DFT results

When VRh5 (Cmmm) is calculated with r²SCAN, the electrons per atom (filled shells, V 3d) is 3.7, the band centre from the Fermi level (filled shells, V 3d) is -2.39 eV, the electrons per atom (filled shells, Rh 4d) is 8.2 and the band centre from the Fermi level (filled shells, Rh 4d) is -3.06 eV.

We ran r²SCAN on γ-K5Mo4O16Yb and found that its electrons per atom (filled shells, Mo 4d) is 3.4, its band centre from the valence band top (filled shells, Mo 4d) is -3.61 eV, its electrons per atom (filled shells, O 2p) is 4.8 and its band centre from the valence band top (filled shells, O 2p) is -1.92 eV.

When As3Cs3Ru2 (P21/m) is calculated with r²SCAN+rVV10, the electrons per atom (filled shells, As 4p) is 3.8 and the band centre from the Fermi level (filled shells, As 4p) is -3.13 eV.

When EuGa2O7Sb2 (R32) is calculated with r²SCAN, the electrons per atom (filled shells, O 2p) is 5.0 and the band centre from the valence band top (filled shells, O 2p) is -5.99 eV.

When CuGa4Rh3Y2 (P-4m2) is calculated with r²SCAN, the electrons per atom (filled shells, Ga 4s) is 1.1, the band centre from the Fermi level (filled shells, Ga 4s) is -7.03 eV, the electrons per atom (filled shells, Ga 4p) is 2.2 and the band centre from the Fermi level (filled shells, Ga 4p) is -3.22 eV.

When La2Au2In3 (C2/m) is calculated with r²SCAN, the electrons per atom (filled shells, La 5d) is 2.2, the band centre from the Fermi level (filled shells, La 5d) is -2.11 eV, the electrons per atom (filled shells, La 4f) is 0.2, the band centre from the Fermi level (filled shells, La 4f) is -1.69 eV, the electrons per atom (filled shells, Au 5d) is 9.5 and the band centre from the Fermi level (filled shells, Au 5d) is -4.90 eV.

We ran r²SCAN on AuGa3Sr2Zn4 (P-4m2) and found that its electrons per atom (filled shells, Au 5d) is 9.7, its band centre from the Fermi level (filled shells, Au 5d) is -4.81 eV, its electrons per atom (filled shells, Zn 3d) is 10, its band centre from the Fermi level (filled shells, Zn 3d) is -7.48 eV, its electrons per atom (filled shells, Ga 4s) is 1.6 and its band centre from the Fermi level (filled shells, Ga 4s) is -6.25 eV.

When I2IrTh2 (C2/m) is calculated with r²SCAN+rVV10, the electrons per atom (filled shells, Th 6d) is 2.6, the band centre from the Fermi level (filled shells, Th 6d) is -2.99 eV, the electrons per atom (filled shells, Th 5f) is 0.5, the band centre from the Fermi level (filled shells, Th 5f) is -2.63 eV, the electrons per atom (filled shells, Ir 5d) is 7.8 and the band centre from the Fermi level (filled shells, Ir 5d) is -3.38 eV.

When Ag6Al4Ba (P-6m2) is calculated with r²SCAN, the electrons per atom (filled shells, Ba 5p) is 6.0, the band centre from the Fermi level (filled shells, Ba 5p) is -13.30 eV, the electrons per atom (filled shells, Ag 4d) is 9.8, the band centre from the Fermi level (filled shells, Ag 4d) is -5.31 eV, the electrons per atom (filled shells, Al 3p) is 2.6 and the band centre from the Fermi level (filled shells, Al 3p) is -2.98 eV.

When BiInS2 (C2/c) is calculated with r²SCAN+rVV10, the electrons per atom (filled shells, In 5p) is 1.6, the electrons per atom (filled shells, S 3p) is 4.7 and the band centre from the Fermi level (filled shells, S 3p) is -3.12 eV.

We ran r²SCAN+rVV10 on C20H22N2O10 (P-1) and found that its electrons per atom (filled shells, C 2p) is 2.6, its band centre from the valence band top (filled shells, C 2p) is -4.75 eV, its electrons per atom (filled shells, H 1s) is 0.6, its band centre from the valence band top (filled shells, H 1s) is -5.97 eV, its electrons per atom (filled shells, O 2p) is 4.8 and its band centre from the valence band top (filled shells, O 2p) is -3.04 eV.

We ran r²SCAN+rVV10 on Br2Se2Ta (P-1) and found that its electrons per atom (filled shells, Ta 5d) is 3.8, its electrons per atom (filled shells, Se 4p) is 4.1, its band centre from the valence band top (filled shells, Se 4p) is -3.86 eV, its electrons per atom (filled shells, Br 4p) is 5.3 and its band centre from the valence band top (filled shells, Br 4p) is -3.43 eV.